Calculated properties

Crystal & Case & Method & Remark & Result \\
\hline
β-Si$_3$N$_4$(0001) covered with NH$_2$ (6.0 nm⁻²) and NH (6.0 nm⁻²) & band of the antisymmetric C-H stretch of CH3 bonded to N (the lower in wavenumber of 2 such; one mode per cell) at the reacting site after the step N-H* + SiMe2(NMe2)2 → N-SiMe(NMe2)2* + CH4, computational cell 1.5 nm² in area & rev-vdW-DF2 & the product may have lower forms & mean length of the stretching bonds 1.109 Å \\
otherwise H-terminated Si(001)-2×1 & band of the Ge-H stretch of GeH bonded to Ge and two Si (one mode per cell) at the reacting site after the step NH3(g) → NH2* + H* (at the two atoms of one dimer (bare Ge and bare Ge)), computational cell 2.4 nm² in area & r2SCAN+rVV10 & the product may have lower forms & mean length of the stretching bonds 1.538 Å; Cartesian force constant between the bond's two atoms (along the bond) 15.2 eV/Å² \\